DFT results

4H-SiC, vacancy–boron complex (v_Si–B_C), hk configuration, Si(h) and C(k) sites, total magnetic moment 0 μ_B for q = +3 and 1 μ_B for q = +2 by r²SCAN (remark: it has rearranged away from the named sites; the spin is unsure; may be a broken-symmetry spin state; one charge is never the lowest (negative U); such values missed their lab check) -> PL band width W(0 K) for electron capture by the +3 state 0.34 eV
beta-Si3N4, substitutional technetium on the silicon site (Tc_Si), net spin moment: 0 μB for charge -3, 1 μB for charge -4, metastable defect configuration for charge -4 by HISS (remark: one charge is never the lowest (negative U); an unsure charge correction; such values missed their lab check) -> luminescence band width at 0 K for capture of a hole by the defect with charge -4 0.52 eV